Simulation summary

Crystal & Space group & System & Method & Remark & Result \\
\hline
ordered Mg$_{0.25}$Zn$_{0.75}$S & #121 & Zn-on-Mg antisite defect (ZnMg), in the growth that favours it most & r2SCAN with HSE06 band edges & - & defect formation energy of the +2 charge state for E$_F$ at the valence band edge 0.35 eV; defect formation energy of the 0 charge state for E$_F$ at the valence band edge -0.07 eV \\
Tl$_2$MnF$_5$·H$_2$O & #63 & (110) surface plane, terminated by half a plane of Tl over O & r2SCAN+U+rVV10 & - & sphere-integrated magnetic moment of the topmost manganese atoms 3.28 μB \\
AgInS$_2$ (silver indium sulfide) & #166 & N substituting for S (NS), in the growth that favours it most & r2SCAN with HSE06 band edges & - & defect formation energy E^f for a mid-gap Fermi level 3.58 eV \\
ordered Mg$_{0.25}$Zn$_{0.75}$O & #8 & N substituting for O (NO), site 2a at 0.31 0 0.3 & r2SCAN with HSE06 band edges & - & zero-phonon line energy E$_{ZPL}$ for capture of a hole by the defect with charge -1 1.83 eV; lattice relaxation energy for hole capture by the -1 charge state 0.52 eV; ⟨ħω⟩ (h⁺ capture, initial q = -1) 47 meV; lower-bound Huang-Rhys factor for capture of a hole by the defect with charge -1 11.0; classical activation energy for non-radiative capture of a hole by the defect with charge -1 0.84 eV; emission peak energy for radiative hole capture in charge state -1 1.32 eV \\
VCo3 & Pm-3m & (110) surface, ending in half a plane of Co over VCo & r2SCAN meta-GGA & - & surface energy per unit area 2.9 J/m2 \\
Zn3BeTe4 & I-42m & Al on Be's site, in the growth that favours it most & r2SCAN+rVV10 with HSE06 band edges & - & defect formation energy of the +1 charge state for E$_F$ at the valence band edge -0.84 eV; defect formation energy of the -1 charge state for E$_F$ at the valence band edge 3.62 eV \\
CuAu-ordered copper indium sulfide & #115 & vacancy on the In sublattice (VIn), in the growth that favours it most & r2SCAN with HSE06 band edges & further charges may be stable & defect formation energy of the 0 charge state for E$_F$ at the valence band edge 2.71 eV; defect formation energy of the -3 charge state for E$_F$ at the valence band edge 4.30 eV \\
Zr3N & Cmme & (001) surface, ending in 3 Zr over Zr3N2 & r2SCAN meta-GGA & - & vacuum work function 3.6 eV \\
HfZrO4 & Pc & Sr on Hf's site next to interstitial H, an ordered alloy & HSE06 hybrid DFT & - & metastable (0/-) thermodynamic transition level above the valence band edge 0.89 eV; metastable (0/-) thermodynamic transition level below the conduction band edge 4.69 eV; metastable (2-/3-) thermodynamic transition level above the valence band edge 2.48 eV; metastable (2-/3-) thermodynamic transition level below the conduction band edge 3.10 eV \\
anti-Ruddlesden–Popper Ca$_4$As$_2$O & #139 & (101) surface plane, terminated by CaO over Ca and, on the other side, terminated by Ca over As & r2SCAN meta-GGA & - & average surface energy of the two slab faces 0.82 J/m2; azimuthally averaged mean surface stress (tensile > 0) 0.3 N/m \\
CaSe$_2$O$_5$ (calcium diselenite) & #61 & C substituting for O (CO), site 8c at 0.21 0.21 0.01 & HSE06 hybrid DFT & further charges may be stable & (0/-) thermodynamic transition level above the valence band edge 2.92 eV; (0/-) thermodynamic transition level below the conduction band edge 1.98 eV; (-/2-) thermodynamic transition level above the valence band edge 3.32 eV; (-/2-) thermodynamic transition level below the conduction band edge 1.58 eV \\
Sr$_2$GeO$_4$ (strontium orthogermanate) & #14 & neutral vacancy on the O sublattice (VO), site 4e at 0.28 0.52 0.06, O-rich & r2SCAN meta-GGA & - & ΔE$_f$ without atomic relaxation 4.60 eV; change in net magnetisation 0.0 μB \\
Zr$_{1.25}$Ti$_{3.75}$Si$_3$ & #193 & random alloy & r2SCAN meta-GGA & - & mean atomic volume 16 Å^3/atom \\
UPdGa & P-62m & (0001) surface, ending in U3Pd over Pd2Ga3 & r2SCAN meta-GGA & - & vacuum work function 3.1 eV \\
AlSb0.927N0.073 & F-43m & random alloy & r2SCAN+rVV10 & - & mean atomic volume 27 Å^3/atom \\
chalcopyrite silver aluminium sulfide & - & vacancy on the Al sublattice (VAl) & r2SCAN with HSE06 band edges & - & number of singly occupied orbitals in the +2 charge state 1; number of singly occupied orbitals in the +1 charge state 0.00; number of singly occupied orbitals in the 0 charge state 1; number of singly occupied orbitals in the -1 charge state 2; number of singly occupied orbitals in the -2 charge state 1; number of singly occupied orbitals in the -3 charge state 0.00 \\
double perovskite Nd$_2$CoMnO$_6$ & - & (111) surface plane, terminated by O over 3 O, from the bulk band edges & r2SCAN+U & 4f levels left out & ionization potential (IP) 6.0 eV \\
wurtzite GaN & P63mc & Ca on Ga's site next to Sc on Ga's site & HSE06 hybrid DFT & - & (+/0) thermodynamic transition level above the valence band edge 0.06 eV; (+/0) thermodynamic transition level below the conduction band edge 3.14 eV; (0/-) thermodynamic transition level above the valence band edge 0.48 eV; (0/-) thermodynamic transition level below the conduction band edge 2.72 eV \\
CdAl$_4$O$_7$ & #15 & (111) surface plane, terminated by O over Cd, Al and O & r2SCAN meta-GGA & - & surface energy per unit area 1.3 J/m2 \\
Mg2TeS & P3m1 & Dy on Mg's site, site 1a at 0 0 0 & r2SCAN+rVV10 with HSE06 band edges & further charges may be stable & non-4f unpaired-electron count for net charge +1 0.00; non-4f unpaired-electron count for net charge 0 1 \\
Bi$_2$Ge$_2$O$_7$ & #12 & (001) surface plane, terminated by half a plane of Bi over 3 O, from the bulk band edges & r2SCAN meta-GGA & - & CBM depth below vacuum 1.7 eV \\
K3Al2As3 & P21/m & Si on Al's site & HSE06 hybrid DFT & - & (+/0) thermodynamic transition level above the valence band edge 1.61 eV; (+/0) thermodynamic transition level below the conduction band edge 0.47 eV; (0/-) thermodynamic transition level above the valence band edge 1.70 eV; (0/-) thermodynamic transition level below the conduction band edge 0.39 eV \\
TiVInC & P-3m1 & (10-11) surface, ending in half a plane of Ti over half a plane of C, In, V, half a plane of Ti and C & r2SCAN meta-GGA & - & vacuum work function 4.0 eV \\
zinc-blende Si$_{0.5}$Ge$_{0.5}$ & - & B–P complex (BGe–PGe), an ordered alloy & HSE06 hybrid DFT & shallow levels aren't counted & equilibrium charge state over the whole gap 0 e \\
Bi12GeO20 & I23 & O vacancy, site 8c at 0.1 0.1 0.1, in the growth that favours it most & r2SCAN with HSE06 band edges & further charges may be stable & defect formation energy of the +2 charge state for E$_F$ at the valence band edge -3.29 eV; defect formation energy of the +1 charge state for E$_F$ at the valence band edge -0.33 eV; defect formation energy of the 0 charge state for E$_F$ at the valence band edge 1.40 eV \\
ordered ZnTe$_{0.25}$Se$_{0.75}$ & #160 & Se-on-Zn antisite defect (SeZn), site 3a at 0 0 0.49 & HSE06 hybrid DFT & further charges may be stable & (0/-) thermodynamic transition level above the valence band edge 1.02 eV; (0/-) thermodynamic transition level below the conduction band edge 0.49 eV; (-/2-) thermodynamic transition level above the valence band edge 1.19 eV; (-/2-) thermodynamic transition level below the conduction band edge 0.32 eV \\
zinc-blende gallium antimonide & - & Ga–vacancy complex (GaSb–VSb) & HSE06 hybrid DFT & Ga_Sb–v_Sb(0) may not be converged; Ga_Sb–v_Sb can rearrange into a lower defect; shallow levels aren't counted & most positive stable charge state 0 e \\
TiRhSi & #62 & (001) surface plane, terminated by Ti over Si & r2SCAN meta-GGA & - & surface energy per unit area 2.6 J/m2 \\
Sr$_8$Al$_7$ & #198 & (110) surface plane, terminated by Sr (out of SrAl) over Sr, Al (out of SrAl) and Sr & r2SCAN meta-GGA & - & surface energy per unit area 0.7 J/m2 \\
Y$_4$GeS$_3$ & #139 & (001) surface plane, terminated by Y$_2$GeS over Y$_2$S$_2$ & r2SCAN meta-GGA & - & vacuum work function 3.3 eV \\
Zn$_3$P$_2$S$_8$ & #118 & H in an interstitial position (H$_\text{i}$) & r2SCAN with HSE06 band edges & - & (+/-) thermodynamic transition level above the valence band edge 1.96 eV; (+/-) thermodynamic transition level below the conduction band edge 1.49 eV \\
4H-silicon carbide & - & P–F complex (P$_\text{Si}$–F$_\text{i}$) & r2SCAN meta-GGA & - & binding energy ((P$_\text{Si}$-F$_\text{i}$)$^{2+}$ formed from P$_\text{Si}^{+}$ + F$_\text{i}^{+}$, positive if bound) -0.40 eV; binding energy ((P$_\text{Si}$-F$_\text{i}$)$^{0}$ formed from P$_\text{Si}^{+}$ + F$_\text{i}^{-}$, positive if bound) 0.37 eV \\